DFT results

Ba2PbSiSe6 [C2]
functional: PET-MAD-S 1.6 (machine-learned potential)
max. Γ phonon freq. (computed cell): 457.5 1/cm

In4PSb3 [R3m]
functional: PBEsol
formation energy: -0.07 eV atom⁻¹